DFT results

With DFT-r2SCAN, we obtain for CaMnCoC2 (I-4m2, tetragonal) a largest spin moment within a sphere of 1.75 μB. Calculations on NaGaF4 (Pbcn, orthorhombic) with DFT-r2SCAN yield an electrons per atom (filled shells, Ga 4s) of 0.4, a band centre from the valence band top (filled shells, Ga 4s) of -5.03 eV, an electrons per atom (filled shells, Ga 4p) of 0.6, a band centre from the valence band top (filled shells, Ga 4p) of -2.97 eV, an electrons per atom (filled shells, F 2p) of 5.7 and a band centre from the valence band top (filled shells, F 2p) of -1.45 eV. Calculations on Nd2O2S (P-3m1) with DFT-r2SCAN (remark: 4f levels left out) yield a gap slope with pressure of 19.4 meV/GPa, a computed gap slope with log volume of -2.23 eV, a computed least direct gap slope with log volume of -3.47 eV and a hydrostatic bulk modulus of 115 GPa. Calculations on Mg5Pd10Si16 (F-43m, cubic) with DFT-r2SCAN yield a sunlight absorbed by an opaque piece of 50 %, a daylight through a 10 nm film of 19 % and a mean interband ε2 from 800 to 2500 nm of 19. With DFT-r2SCAN, we obtain for the 151Eu Mössbauer spectrum of EuZr4(PO4)6 (R-3) an isomer shift against EuF3 (Eu) of -15.5 mm/s, a quadrupole coupling (Eu) of -31.77 mm/s, a field gradient Vzz (Eu) of -25.3 ×10²¹ V/m² and a field gradient's asymmetry (Eu) of 0.00. Calculations on Dy5Tc2O12 (C2/m, monoclinic) with DFT-r2SCAN yield an electron mass (along b) of 14 m_e, an electron mass (at 6° from a) of 20 m_e and an electron mass (at 6° from the normal to the ab plane) of 33 m_e. Calculations on C8H18Cu3N12O6S2 (P-1) with DFT-HSE06 yield a sizes of the largest moments within atomic spheres (Cu) of 0.71 μB. With DFT-r2SCAN, we obtain for LuCrB4 (Pbam, orthorhombic) a quadrupole coupling size (Cr) of 7.78 MHz and a highest NQR line (Cr) of 4.24 MHz. Calculations on ordered Rb0.5K1.5MnF6 (P-4m2, tetragonal) with r²SCAN+U yield an energy of formation of -2.93 eV/atom. Calculations on LaRh3Sb2 (C2/m) with DFT-r2SCAN yield a plasma frequency of 2.07 eV, a rms Fermi velocity of 3.34 ×10⁵ m/s, a resistivity times mean free path of 41.6 ×10⁻¹⁶ Ω m², a lowest plasma frequency of 1.33 eV, a highest plasma frequency of 2.46 eV and a resistivity times mean free path along best axis of 32.4 ×10⁻¹⁶ Ω m². With r²SCAN+rVV10, we obtain for K3Pr2DyTe6 (C2/m) an electrons per atom (filled shells, K 3p) of 6.0, a band centre from the valence band top (filled shells, K 3p) of -13.66 eV, an electrons per atom (filled shells, Pr 5d) of 1.9, an electrons per atom (filled shells, Dy 5d) of 1.8, an electrons per atom (filled shells, Te 5s) of 1.7 and a band centre from the valence band top (filled shells, Te 5s) of -9.99 eV. With DFT-r2SCAN, we obtain for YSiBO5 (P31, trigonal) a mean electron mass of 3.10 m_e. Calculations on ordered Cs1.5Na0.5CrO4 (P-3m1, trigonal) with DFT-r2SCAN yield a r2SCAN gap without the coupling of 3.33 eV. Calculations on Ba2Zn2F9 (Pnma, orthorhombic) with DFT-r2SCAN yield a log moment slope with log volume of 0.06 and a hydrostatic bulk modulus of 64.2 GPa. With DFT-r2SCAN, we obtain for AgInSn2 (R3m, rhombohedral) a resistivity times mean free path along worst axis of 12.2 ×10⁻¹⁶ Ω m². Calculations on NaAg4F5 (I4/m, tetragonal) with DFT-r2SCAN yield an energy above hull of 7 meV/atom, a cohesive energy of 3.21 eV/atom and a density of 6.66 g/cm³.